Computed values

Compound  Symmetry  System  Functional  Remark  Result
amorphous Si3N4 with 4.3 NH2 and 4.3 NH per nm²  -  C atom (in CO; bonded to O, and to N and Si of the surface) of reacted CO (inserted into a surface Si-N bond), coverage 0.86 per nm²  r2SCAN ΔSCF on r2SCAN+rVV10 geometries  not checked against measurements; one small patch, and a learned potential made the glass; the surface is metastable, as it has a lower form; other products may be lower; less sure, as electrons probably drifted into a level that the hole pulls down  C 1s core-level shift with respect to O-bound C in gaseous CO -5.80 eV; C 1s core-level shift minus its initial-state part, relative to C bonded to O in gas-phase CO -4.05 eV
hydroxylated monoclinic HfO2(-111), with 2.3 terminal OH and 2.3 bridging OH per nm²  -  surface O atom (bonded to H and 2 Hf, and to Si of the adsorbate; 0.2 Å below the adsorbate-free surface's top heavy atom) beside intact adsorbed trisilylamine, coverage 0.76 per nm²  r2SCAN on r2SCAN+rVV10 geometries  -  initial-state Bader charge of O (no core hole) -1.42 e; final-state Bader charge of O, including the core-hole charge -0.88 e
amorphous indium zinc oxide with an atomic In:Zn ratio of 2:1  -  O atom (bonded to 3 In and 1 Zn; 3.82 Å from the defect) at an O vacancy holding two H (charge 0; as two H on metals; the missing O was bonded to 2 In and 2 Zn; nearest metals In at 2.1 Å, Zn at 2.2 Å, Zn at 2.3 Å, In at 2.3 Å and Zn at 3.3 Å)  r2SCAN  such values missed their lab check; a learned potential made the glass  ¹⁷O quadrupole coupling C_Q (eQV_zz/h) 3.14 MHz; asymmetry parameter of the nuclear quadrupole interaction 0.12
amorphous SiO2 with 4.1 Si-CH3 per nm²  -  reaction Hf(MeCp)2Me(OMe) → Hf(MeCp)2(OMe)* + Me* (opening one of the surface's Si-O bonds; Hf(MeCp)2Me(OMe) = methoxo(methyl)bis(methylcyclopentadienyl)hafnium), 1.45 nm² cell, gas at 10 Pa  transition-state theory on HSE06-D3(BJ)//r2SCAN+rVV10  r2SCAN+rVV10 missed its lab check on sticking probabilities; a lower path may exist; may include the release of crowding strain; one patch of a glass that a learned potential made; the slab may have a lower form  Arrhenius activation energy referenced to the adsorbed state at 250 °C 2.12 eV; log10 of the rate constant from the adsorbed state in s⁻¹ at 250 °C -9.9; log10 of the rate constant of the reverse reaction in s⁻¹ at 250 °C -10.6; log10 of the reactive sticking probability at 250 °C -21.0
gaseous Co(CO)  -  name: carbonylcobalt  B2GP-PLYP-D3(BJ)//ωB97X-D3(BJ)  not checked against measurements  vertical EA 0.76 eV; adiabatic electron affinity 0.81 eV; E(neutral) − E(anion) at the anion's equilibrium geometry 0.81 eV
Al-doped tetragonal (P42/nmc) HfO2 with Al on 6.25% of cation sites and compensating vacancies on 1.56% of O sites  -  +2% biaxial strain relative to the polar phase's (111) plane, lowest-energy orientation for this phase, one Hf30Al2O63 SQS cell  LDA  the same calculation in r2SCAN+rVV10 missed its lab check; the tetragonal cell is distorted, and is tetragonal only on average  one third of the trace of the static dielectric tensor at fixed strain 32.3; out-of-plane static permittivity at fixed strain, fourfold axis about 55° from the film normal 26.9; lowest principal static dielectric constant at constant strain 22.0; middle principal static relative permittivity at fixed strain 30.3; highest principal static relative permittivity at constant strain 44.7
the gas-phase ligand exchange MoF6 + SiH3N(CH3)2 → Mo(N(CH3)2)F5 + SiH3F  -  -  PBE0-D3(BJ)//ωB97X-D3(BJ)  not checked against measurements  ΔH‡ (298 K, singlet path, vs. separated reactants) 4.0 kJ/mol
otherwise hydrogen-saturated 2×1 silicon (001) surface  -  band of the scissor of BH2 bonded to Ge and Si (one mode per cell) at the reacting site after the step B2H6(g) → BH3* + BH3(g) (at the two atoms of one dimer (bare Si and bare Ge)), 2.4 nm² supercell  r2SCAN+rVV10  the product may have lower forms  vibrational frequency in the harmonic approximation 1062 1/cm; ν̃_harm with H replaced by ²H 790 1/cm
amorphous mixed oxide of indium, gallium and zinc in the atomic proportions 1:1:2  -  O atom (of a hydroxyl; neighbours Ga at 1.88 Å (which has 4 O), Zn at 2.04 Å (4 O); H at 0.981 Å; 0.98 Å from the defect) at interstitial H (charge +1; as a hydroxyl; nearest metals Ga at 2.3 Å, Zn at 2.4 Å, Ga at 2.7 Å, Zn at 2.9 Å and Ga at 3.6 Å)  r2SCAN with a full core hole  such values missed their lab check; a learned potential made the glass  shift in the O K-edge absorption threshold with respect to the same atom without the defect 1.59 eV; O K-edge NEXAFS centroid shift referenced to the same atom without the defect 0.33 eV
beryllium-substituted zincblende Al0.75Sc0.25N with a cation-site dopant fraction of 18.8% balanced by vacancies at 6.25% of the nitrogen positions  -  no applied stress, one SQS realization with cell contents Al27Sc12Be9N45  LDA  not checked against measurements  unit-cell dimension a 4.367 Å
α-Al2O3  R-3c  interstitial Ru, net spin 1 μB at charge +3 and 0 μB at charge +2, in a metastable form at charge +3  r2SCAN  such energies were too low in their lab check  photon energy of vertical emission on electron capture at charge +3, if radiative 5.02 eV; vertical photoionization energy for electron emission from charge state +2 7.11 eV; vertical photoionization energy for hole emission from charge state +3 2.13 eV
F at the coincidence boundary between Mo (110) and 3C-SiC (111) terminated by Si  -  1 solute per 0.84 nm², 6:5 surface unit cell match, twist angle 19.5°, SiC strain 2.3% and 0.2%  PBEsol  not checked against measurements; an idealized interface, with no sites tried inside the SiC  min E_seg vs. substitutional solute in bulk Mo (E_seg < 0: segregation favored) -2.37 eV
gaseous InBr3(SMe2)  -  name: tribromo(dimethyl sulfide)indium  binary-encounter-Bethe (BEB) theory on Hartree-Fock orbitals with an ωB97M-V threshold  not checked against measurements  maximum of the total ionization cross section σ_ion(E) for electron collisions 24.3 Å²; electron energy at the ionization cross section maximum 66 eV
an adlayer of CN on W(110)  -  1.14 nm² cell  rev-vdW-DF2  -  Φ at 6.1 adsorbates per nm² 5.17 eV; adsorbate Bader charge, averaged over the adlayer, at 6.1 adsorbates/nm² -1.35 e; Φ at 7.0 adsorbates per nm² 5.23 eV; adsorbate Bader charge, averaged over the adlayer, at 7.0 adsorbates/nm² -1.33 e
rutile TiO2 with 2 Sc for Ti and 1 W for Ti in 8 formula units  -  lowest arrangement found, stress-free, space group Imm2  PBEsol  not checked against measurements  lowest zone-centre optical mode frequency (24-atom cell, LO–TO splitting neglected) 68 1/cm; highest zone-centre optical phonon frequency in the 24-atom cell without LO-TO splitting 872 1/cm
(Sc + V)-doped rutile TiO2 (8-f.u. cell, Ti sites substituted with 1 Sc and 1 V)  -  stress-free P1 cell, most stable atomic arrangement found, axes from the ideal rutile unit cell (a ≤ b)  PBEsol  the same calculation in r2SCAN+rVV10 missed its lab check; the cell is polar, so this may be a frozen ferroelectric's response; undoped rutile TiO2 comes out much too soft  soft-mode frequency along the a axis 96 1/cm; ω_soft (E ∥ b) 111 1/cm; polar soft-mode frequency ωSM along c 127 1/cm; soft-mode fraction of the ionic dielectric constant along a 0.16; soft-mode fraction of the ionic dielectric tensor component ε_ion,bb 0.12; relative weight of the soft mode in the phonon part of the permittivity (E ∥ c) 0.14
an intermediate of the gas-phase ligand exchange MoOCl4 + Al(CH3)3 → MoO(CH3)Cl3 + Al(CH3)2Cl  -  singlet, with both the old and the new bonds  ωB97X-D3(BJ)  -  distance between the Al and Cl atoms that become bonded in the reaction 2.27 Å; Mayer bond order of the new Al–Cl bond made by the reaction 0.54
bare RuAl(110)  -  surface Ru atom (bonded to H, 6 Al and 4 Ru, and to C and Pt of the adsorbate; 0.2 Å above the adsorbate-free surface's top heavy atom) beside intact adsorbed Pt(MeCp)Me3, coverage 1.00 per nm²  RPBE ΔSCF on r2SCAN+rVV10 geometries  its lab check passed, but had no case like this; partly dissociated, with a bond stretched by over 18%; at best metastable, as a reacted form is lower  Ru 3d5/2 binding energy shift relative to the substrate peak 0.42 eV
aqueous [Ga(CH3N5)(OH)2(H2O)3]⁺ ion  -  octahedral, singlet, ligand bound by 1 ring N, protonated at ring N; ligand, in any protonation state: 5-aminotetrazolate  B3LYP-D4/C-PCM with no outer waters  -  Ga–N(ring) bond length 2.069 Å; min. bond length (Ga-OH) 1.862 Å; length of the longest gallium–hydroxide bond 1.880 Å; minimum Ga–O(H2O) bond distance 2.114 Å; max. gallium–water bond length r(Ga–Ow) 2.205 Å
CH(ads) on CN-precovered Ru(0001) with a CN areal density of 3.9 × 10^14 cm⁻²  -  1.02 nm² surface supercell  rev-vdW-DF2  -  total net Bader charge summed over the adsorbate atoms -0.40 e; Δφ on adsorption -0.13 eV; top harmonic vibrational frequency of the adsorbed species 2974 1/cm
CH3C(O)OOH + SiF3(SiH3) → CH3COOH + SiF3(OSiH3) (in water)  -  undissociated species, c = 1 mol/L, pure H2O as implicit solvent only  ωB97M-V/SMD//B3LYP-D4  checked against only a few measurements  ΔG at 25 °C -537.2 kJ/mol; reaction electronic energy -546.3 kJ/mol
gaseous GeMe(OH)  -  name: hydroxo(methyl)germanium  ωB97M-V//ωB97X-D3(BJ)  -  E(cation, optimized) − E(cation, neutral geometry) -0.31 eV; E(anion//anion) − E(anion//neutral) -0.13 eV
wurtzite AlN  P63mc  Li migration by the interstitial mechanism, path: the lowest for long-range travel along one line, charge +1  PBEsol  not checked against measurements  lowest principal component of the activation elastic dipole tensor, transition state minus the orientation average of the ground state (positive if the crystal expands) -1.4 eV; intermediate principal value of the saddle-point elastic dipole tensor relative to the orientation-averaged ground state (positive = expansive) 4.4 eV; highest principal value of the activation elastic dipole tensor (saddle point minus orientation-averaged ground state, positive for expansion) 4.4 eV
gas-phase ion-pair formation e⁻ + Zn(tBu)2 → Zn(tBu)⁻ + tBu⁺ + e⁻  -  -  r2SCAN-D4//ωB97X-D3(BJ)  not checked against measurements  thermochemical threshold at 0 K 8.08 eV
HMe-amd adsorbed on Al/Ni-terminated NiAl(110)  -  HMe-amd: N,N'-dimethylacetamidine  detailed balance with unit sticking on rev-vdW-DF2  this method missed its lab check on binding energies  base-10 logarithm of the desorption rate constant in s⁻¹ at 200 °C 6.4; base-10 logarithm of the desorption rate constant in s⁻¹ at 300 °C 8.8; base-10 logarithm of the desorption rate constant in s⁻¹ at 400 °C 10.4
HfO2/SiO2 on Si(001) (model 2)  -  O atom (bonded to 2 Si at 1.61 to 1.72 Å with an angle of 159°; 1.7 Å from the defect's centre; 0.1 Å into the amorphous SiO2 from the Si/SiO2 interface at the channel's upper face) at a Si dangling bond (backed by two Si and one O) (charge -1; 0.2 Å into the Si from the Si/SiO2 interface at the channel's upper face) in a stack  r2SCAN ΔSCF on HSE06 geometries  atoms' shifts narrowly missed their lab check; one small model of the interface  O 1s core-level shift (CLS) referenced to the mean binding energy within the a-SiO2 on the channel's upper side in the absence of the defect -2.21 eV
isolated B⁰–Ne⁰ atom pair  -  lowest-energy state found, with respect to the isolated atoms  scalar-relativistic ωB97M-V  not checked against measurements  interatomic potential energy U(r) at r = 0.6 Å 87.46 eV; interatomic potential energy U(r) at r = 0.7 Å 48.76 eV; interatomic potential energy U(r) at r = 0.8 Å 27.88 eV; interatomic potential energy U(r) at r = 0.9 Å 16.52 eV; interatomic potential energy U(r) at r = 1 Å 10.24 eV; interatomic potential energy U(r) at r = 1.1 Å 6.688 eV
reaction H2O + Hf(OH)3(OHfF(OH)2) → HfF(OH)3 + Hf(OH)4 in aqueous solution  -  undissociated species, c = 1 mol/L, pure H2O as implicit solvent only  LC-ωPBE-D3(BJ)/SMD//B3LYP-D4  checked against only a few measurements  ΔG at 25 °C 3.1 kJ/mol
wurtzite AlN with Lu on 8.33% of the cation sites  -  (0001) film at -2% biaxial strain, one quasi-random Al44Lu4N48 cell  r2SCAN+rVV10  -  ECN(Al) 4.0; mean interatomic distance from Al to its bonded neighbors 1.879 Å; ECN(Lu) 4.0; mean interatomic distance from Lu to its bonded neighbors 2.115 Å; ECN(N) 3.9; mean interatomic distance from N to its bonded neighbors 1.887 Å
isolated Be⁰–Ne⁰ atom pair  -  in the lowest electronic state located  scalar-relativistic r2SCAN  -  HOMO energy at 0.05 Å -5.00 eV; HOMO energy at 0.07 Å -5.03 eV; HOMO energy at 0.1 Å -5.24 eV; HOMO energy at 0.125 Å -4.96 eV; HOMO energy at 0.15 Å -4.65 eV; HOMO energy at 0.2 Å -3.85 eV
the reaction SiH3OCH(CH3)2* → SiH2OCH(CH3)2* + H* on Si-terminated C54-TiSi2(111)  -  -  optB88-vdW//rev-vdW-DF2  not checked against measurements  reaction energy at infinite separation of the adsorbed species -0.48 eV
polar orthorhombic (Pca21) ZrO2 with S on 6.25% of the anion sites  -  stress-free, Zr32O60S4 cell  r2SCAN+rVV10  -  density 5.954 g/cm³; effective polar vibrational mode frequency 281 1/cm